First-principles data

Task: estimate the PW6B95-D3(BJ)//ωB97X-D3(BJ) result for the reactant complex (RC) of the silylation ScBr₃(g) + SiH₂Cl₂(g) → Sc(SiHCl₂)Br₂(g) + HBr(g) (singlet) (remark: not checked against measurements).
Answer: 298 K enthalpy referenced to the isolated reactants -69.5 kJ mol⁻¹

Task: estimate the ωB97M-V//ωB97X-D3(BJ) result for an intermediate in the gas-phase ligand metathesis ScBr₃ + Al(CH₃)₃ → Sc(CH₃)Br₂ + Al(CH₃)₂Br (singlet, with both the old and the new bonds) (remark: not checked against measurements).
Answer: 298 K enthalpy referenced to the isolated reactants -138.7 kJ mol⁻¹

Q: What does ωB97M-V//ωB97X-D3(BJ) give for the product complex of the gas-phase reaction Si(CH3)2(N(CH3)2)2 + Si(CH3)(OSiH3)3 → Si(CH3)3(N(CH3)2) + Si(OSiH3)3(N(CH3)2) (singlet; second reactant: a molecular model of a methyl; surface modeled: a low-k organosilicate) (remark: not checked against measurements)?
A: The 298 K enthalpy referenced to the isolated reactants is -24.7 kJ mol⁻¹.

Q: What does PBE0-D3(BJ)//ωB97X-D3(BJ) give for the product-side complex on the gas-phase ligand-exchange pathway from CrO₂Cl₂ + Al(CH₃)₃ to CrO₂(CH₃)Cl + Al(CH₃)₂Cl (singlet) (remark: not checked against measurements)?
A: The 298 K enthalpy referenced to the isolated reactants is -154.4 kJ mol⁻¹.

Q: What does PBE0-D3(BJ)//ωB97X-D3(BJ) give for the reactant complex (RC) of the silylation RhCl₃(g) + SiH₄(g) → Rh(SiH₃)Cl₂(g) + HCl(g) (singlet) (remark: not checked against measurements; a ground state's spin is unsure)?
A: The 298 K enthalpy referenced to the isolated reactants is -82.6 kJ mol⁻¹.

Q: What does r2SCAN-D4//ωB97X-D3(BJ) give for an intermediate of the gas-phase abstraction RhCl3 + CH3 → RhCl2 + CH3Cl (doublet, with both the old and the new bonds) (remark: not checked against measurements; a ground state's spin is unsure)?
A: The 298 K enthalpy referenced to the isolated reactants is -158.8 kJ mol⁻¹.

Task: estimate the ωB97M-V//ωB97X-D3(BJ) result for the reactant complex of the gas-phase reaction Si(CH3)3(N(CH3)2) + Si(O)(OSiH3)2 → Si(CH3)3(OSi(OSiH3)2(N(CH3)2)) (singlet; second reactant: a molecular model of a silanone, which is an Si=O; surface modeled: silica) (remark: not checked against measurements).
Answer: 298 K enthalpy referenced to the isolated reactants -178.4 kJ mol⁻¹

Q: What does r2SCAN-D4//ωB97X-D3(BJ) give for the pre-reaction complex of the gas-phase ligand exchange ScCl₃ + Al(CH₃)₃ → Sc(CH₃)Cl₂ + Al(CH₃)₂Cl (singlet) (remark: not checked against measurements)?
A: The 298 K enthalpy referenced to the isolated reactants is -82.3 kJ mol⁻¹.

Q: What does ωB97M-V//ωB97X-D3(BJ) give for the pre-reactive complex for the oxidative addition reaction W(CO)₅ + SiH₂Cl₂ → WH(SiHCl₂)(CO)₅ in the gas phase (singlet) (remark: not checked against measurements)?
A: The 298 K enthalpy referenced to the isolated reactants is -68.9 kJ mol⁻¹.

Task: estimate the ωB97M-V//ωB97X-D3(BJ) result for an intermediate in the gas-phase ligand metathesis Al(CH₃)₂Cl + BH₃ → AlH(CH₃)₂ + BH₂Cl (singlet, with both the old and the new bonds) (remark: not checked against measurements).
Answer: 298 K enthalpy referenced to the isolated reactants -80.1 kJ mol⁻¹

Q: What does ωB97M-V//ωB97X-D3(BJ) give for the product-side complex on the gas-phase ligand-exchange pathway from Al(CH₃)₂Cl + SiH₂Cl₂ to Al(CH₃)Cl₂ + SiH₂ClCH₃ (singlet) (remark: not checked against measurements)?
A: The 298 K enthalpy referenced to the isolated reactants is -117.9 kJ mol⁻¹.

Q: What does r2SCAN-D4//ωB97X-D3(BJ) give for the reactant complex of the gas-phase ligand exchange ZrF4 + Zn(C2H5)2 → Zr(C2H5)F3 + Zn(C2H5)F (singlet) (remark: not checked against measurements)?
A: The 298 K enthalpy referenced to the isolated reactants is -23.6 kJ mol⁻¹.

Task: estimate the r2SCAN-D4//ωB97X-D3(BJ) result for the reactant complex of the gas-phase oxidative addition Ir(acac)(cod) + HCl → IrH(acac)(cod)Cl (singlet; acac: acetylacetonate, cod: 1,5-cyclooctadiene) (remark: not checked against measurements).
Answer: 298 K enthalpy referenced to the isolated reactants -46.2 kJ mol⁻¹

Task: estimate the PW6B95-D3(BJ)//ωB97X-D3(BJ) result for a gas-phase oxidative-addition intermediate (reactants Ni(PF₃)₃ + H₂, product NiH₂(PF₃)₃) (singlet, with both the old and the new bonds) (remark: not checked against measurements).
Answer: 298 K enthalpy referenced to the isolated reactants -38.3 kJ mol⁻¹

Q: What does ωB97M-V//ωB97X-D3(BJ) give for the pre-reactive complex for the protonolysis reaction PtCl₂(CO)₂ + CH₃OH → Pt(CH₃O)Cl(CO)₂ + HCl in the gas phase (singlet) (remark: not checked against measurements)?
A: The 298 K enthalpy referenced to the isolated reactants is -26.0 kJ mol⁻¹.

Q: What does ωB97M-V//ωB97X-D3(BJ) give for the product complex of the gas-phase silylation HfF4 + SiH2Cl2 → Hf(SiHCl2)F3 + HF (singlet) (remark: not checked against measurements)?
A: The 298 K enthalpy referenced to the isolated reactants is 155.9 kJ mol⁻¹.